Relaxed structures from a DFT study of B on Al's site next to Si on Al's site in AlN (P63mc)

They can include metastable forms, forms that only their symmetry keeps from distorting, and reference structures, such as a clean host or a free molecule. Many lattices were held, and may come from another functional. Learned potentials proposed many of the starting structures, and made any amorphous part.

A supercell with the defect (78 Al, 1 B, 80 N and 1 Si atoms, charge -1), relaxed in r2SCAN:
160
Lattice="-12.4285 0 0 6.2142 -5.3817 9.9579 -1.5536 13.4542 0" pbc="T T T"
Al -12.384 1.678 0.006
Al -3.11 1.774 0.007
Al -10.858 4.425 0.005
Al -7.784 4.457 0.002
Al -4.65 4.485 -0.001
Al -1.533 4.45 -0.001
Al -9.342 7.184 0
Al -10.941 9.931 0.002
Al -7.812 9.905 0.005
Al -6.285 12.584 0.012
Al -9.274 1.573 0.083
Al -9.499 12.705 0.083
B -11.662 12.995 0.272
N -1.566 -0.893 1.773
N -10.79 -0.849 1.76
N -4.649 -0.891 1.909
N -6.199 1.804 1.907
N -3.1 1.791 1.902
N 0.012 1.773 1.903
N -10.877 4.484 1.908
N -7.757 4.498 1.904
N -4.652 4.484 1.899
N -1.547 4.474 1.901
N -9.329 7.181 1.901
N -6.212 7.177 1.889
N -3.107 7.169 1.896
N -0.006 7.175 1.895
N -10.878 9.883 1.903
N -7.765 9.864 1.905
N -4.66 9.867 1.887
N -1.554 9.864 1.879
N -7.705 -0.896 1.989
N -9.289 1.846 1.988
Al -1.483 11.692 2.329
Al -10.83 0.899 2.478
Al -7.756 0.902 2.523
Al -4.66 0.898 2.502
Al -1.546 0.899 2.474
Al -9.312 3.615 2.511
Al -6.212 3.594 2.497
Al -3.104 3.588 2.495
Al 0.008 3.575 2.489
Al -10.884 6.279 2.485
Al -7.769 6.287 2.482
Al -4.662 6.279 2.487
Al -1.554 6.274 2.488
Al -9.327 8.982 2.483
Al -6.216 8.966 2.483
Al -3.102 8.97 2.476
Al 0.002 8.976 2.472
Al -10.849 11.691 2.475
Al -7.742 11.65 2.516
Al -4.661 11.653 2.472
N 0.016 -1.763 4.284
N -9.319 -1.791 4.389
N -6.187 -1.81 4.421
N -3.087 -1.795 4.367
N -7.752 0.903 4.423
N -4.655 0.893 4.402
N -1.554 0.886 4.372
N 1.557 0.899 4.388
N -9.324 3.611 4.417
N -6.212 3.593 4.399
N -3.109 3.587 4.395
N -0.005 3.586 4.396
N -7.775 6.281 4.376
N -4.668 6.279 4.381
N -1.562 6.279 4.387
N 1.538 6.281 4.387
N -9.318 8.974 4.386
N -6.21 8.963 4.379
N -3.105 8.972 4.373
N 0.005 8.969 4.373
Al -1.545 9.893 4.918
Al -7.753 -0.903 4.975
Al -4.641 -0.906 4.995
Al -1.534 -0.908 4.965
Al 1.557 -0.894 4.961
Al -9.316 1.802 4.973
Al -6.205 1.799 4.998
Al -3.104 1.792 4.985
Al 0.002 1.788 4.973
Al -7.767 4.497 4.995
Al -4.663 4.494 4.994
Al -1.559 4.49 4.99
Al 1.546 4.493 4.99
Al -9.329 7.175 4.964
Al -6.225 7.17 4.983
Al -3.119 7.178 4.982
Al -0.015 7.18 4.982
Al -7.757 9.85 4.996
Al -4.662 9.859 4.978
Al 1.556 9.868 4.97
N 0.019 -3.563 6.813
N -9.348 7.173 6.848
N -6.21 -3.617 6.902
N -3.121 -3.611 6.868
N 3.115 -3.595 6.879
N -7.756 -0.911 6.883
N -4.647 -0.915 6.895
N -1.553 -0.911 6.87
N 1.557 -0.899 6.866
N -6.207 1.792 6.895
N -3.109 1.794 6.885
N -0.009 1.793 6.878
N 3.105 1.79 6.877
N -7.775 4.483 6.888
N -4.67 4.496 6.89
N -1.571 4.495 6.889
N 1.537 4.493 6.898
N -6.255 7.153 6.863
N -3.141 7.179 6.872
N -0.025 7.177 6.889
Al -3.084 8.986 7.437
Al -6.204 -1.823 7.476
Al -3.101 -1.838 7.507
Al 0.005 -1.795 7.466
Al 3.113 -1.8 7.461
Al -7.767 0.888 7.465
Al -4.658 0.882 7.481
Al -1.561 0.885 7.472
Al 1.551 0.895 7.462
Al -6.222 3.595 7.48
Al -3.126 3.598 7.482
Al -0.022 3.594 7.473
Al 3.1 3.586 7.473
Al -7.802 6.283 7.517
Al -4.716 6.301 7.518
Al -1.6 6.298 7.506
Al 1.54 6.293 7.463
Al -6.213 8.908 7.52
Al 3.106 8.94 7.454
Al -0.01 8.979 7.457
N -1.431 -4.414 9.283
N 4.343 6.208 9.341
N -4.666 -4.633 9.395
N 4.636 -4.613 9.395
N 1.567 -4.471 9.361
N -6.21 -1.875 9.379
N -3.1 -1.869 9.399
N 0.018 -1.769 9.364
N 3.121 -1.818 9.366
N -4.669 0.867 9.379
N -1.57 0.892 9.37
N 1.545 0.89 9.362
N 4.66 0.867 9.368
N 3.07 3.544 9.367
N -6.251 3.585 9.374
N -3.153 3.61 9.38
N -0.028 3.607 9.372
N -4.795 6.33 9.393
N -1.622 6.316 9.398
N 1.544 6.339 9.404
Al 1.545 4.479 9.95
Al 4.613 4.492 9.937
Si 3.068 7.134 9.935
Al 0.03 -3.557 9.954
Al -6.222 1.787 9.953
Al -0.013 1.796 9.95
Al 3.102 1.771 9.954
